Simulation summary

Task: estimate the HSE06 result for YCuSb₂ (space group P4/nmm, no. 129) (remark: doubtful: it includes the strain energy of another functional's geometry).
Answer: heat of formation -0.8 eV atom⁻¹

Q: What does SevenNet-0 (machine-learned potential) give for Ga₅PAs₄ (space group Imm2, no. 44)?
A: The Debye temperature derived from elastic moduli is 280.3 K.